{"compound": "amorphous SiO2 with 4.1 OH per nm²", "system": "C atom (in a molecule with no bond to the surface; bonded to 2 H, C and Si) of intact adsorbed (3-aminopropyl)triethoxysilane, coverage 0.69 per nm²", "method": "HSE06 ΔSCF on r2SCAN+rVV10 geometries", "remark": "not checked against measurements; one small patch, and a learned potential made the glass; the surface is metastable, as it has a lower form", "core-level C 1s binding-energy shift (relative to C bonded to 2 H, C and Si in gaseous APTES) [eV]": 0.61}